{"formula": "GeO₆TeZn", "sg": "P312, no. 149", "xc": "SevenNet-l3i5+D3(BJ) (machine-learned potential)", "volume per atom [Å^3/atom]": 11.1}
{"formula": "Al₂B₃N₅", "sg": "Imm2, no. 44", "xc": "PBEsol", "minimum optical phonon frequency ω_min at the Γ point (imaginary modes negative) [cm-1]": 244.4, "isotropic average of the lattice thermal conductivity tensor at 300 K [W/(m K)]": 105.0, "Tr(κ_L)/3 at 300 K with zero isotopic mass variance [W/(m K)]": 108.9}
{"formula": "CuNiRu", "sg": "P4mm, no. 99", "xc": "SevenNet-0 (machine-learned potential)", "incompressibility [GPa]": 201}
{"formula": "HfLaNbO₆", "sg": "P3̄1c, no. 163", "case": "ε_biax = +1% in the (0001) plane", "xc": "PBEsol", "volume per atom [Å^3/atom]": 14.2}
{"formula": "As₃BGa₃N", "sg": "Cm, no. 8", "xc": "PBEsol", "minimum optical phonon frequency ω_min at the Γ point (imaginary modes negative) [cm-1]": 56.41}
{"formula": "HfSn2S2Se4", "sg": "P3m1", "xc": "rVV10", "volume per atom [Å^3/atom]": 25.6}
{"formula": "AcCuO₆Te", "sg": "P312, no. 149", "case": "[112̄0]–[0001] shear strain: +3.6%", "xc": "mBEEF", "magnetization M [μB per atom]": 0.22}
{"formula": "F₆InNaSr", "sg": "P312, no. 149", "case": "constrained to the NaSrGaF₆ lattice", "xc": "DD-r²SCANH", "calculated minimum direct energy gap [eV]": 11.82}